Computed values

ordered HfSb₀.₂₅As₀.₅P₀.₂₅ (space group P6̄m2), Sn_{Sb} defect, 1 in 4 / OFR2 (remark: doubtful: it includes the strain energy of another functional's geometry) / substitution energy: 0.69 eV
Sc3SiTe2 (space group C2/m), Sn substituting for Si, 1 in 6 / DFT-HSE06 / substitution energy: 0.49 eV
Mo₆BiSe₈ (space group R3̄), Br_{Se} defect (4-fold site), 1 in 16 / DFT-HSE06 (remark: doubtful: it includes the strain energy of another functional's geometry) / substitution energy: -0.09 eV
fluorite-type PtIn₂, Ta_{In} defect, 1 in 16 / DFT-r2SCAN / substitution energy: 0.92 eV
Sr₃Ga₈ (space group C2/m), Sn_{Ga} defect (site 2 of 4), 1 in 24 / vdW-DF-cx (remark: doubtful: it includes the strain energy of another functional's geometry) / substitution energy: -0.06 eV
BaYP₂O₈ (space group P3̄m1), Cl_{O} defect (1-fold site), 1 in 24 / DFT-r2SCAN / substitution energy: -0.88 eV
Pt₃Se₄Te₂ (space group R3), Br_{Te} defect (site 2 of 2), 1 in 8 / rev-vdW-DF2 / substitution energy: 0.37 eV
Cd₂Zn₄S₃Se₃ (space group Pm), In_{Zn} defect (site 1 of 4), 1 in 8 / vdW-DF2 (remark: doubtful: it includes the strain energy of another functional's geometry) / substitution energy: 1.11 eV
PtN2 (space group Pa-3), Ni substituting for N, 1 in 16 / DFT-r2SCAN / substitution energy: 3.68 eV
CsC₂O₂ (space group C2/m), B_{C} defect, 1 in 16 / r2SCAN+D3(BJ) / substitution energy: -0.49 eV
PdAl (space group P213), Ag substituting for Pd, 1 in 16 / DFT-PBEsol (remark: doubtful) / substitution energy: 1.32 eV
Nb₂AgF₁₂, O_{F} defect (site 3 of 6) in a sheet, 1 in 24 / r2SCAN+D3(BJ)-ATM / substitution energy: 2.96 eV
WFePd6 (space group P4/mmm), Cu substituting for Fe, 1 in 4 / DFT-r2SCAN / substitution energy: -0.58 eV
Ti₃Mn₈Al (space group P3m1), Zr_{Ti} defect (next to 3 Al, 12 Mn and 1 Ti), 1 in 9 / DFT-PBEsol / substitution energy: 0.36 eV
TaNb₂WS₈ (space group Pmm2), Br_{S} defect (next to 1 Nb and 2 Ta), 1 in 16 / optB88-vdW (remark: doubtful: it includes the strain energy of another functional's geometry) / substitution energy: -0.34 eV
Nb₂V₃Fe (space group R3̄m), Mn_{Fe} defect, 1 in 4 / MACE-MPA-0 (machine-learned potential) / substitution energy: -0.13 eV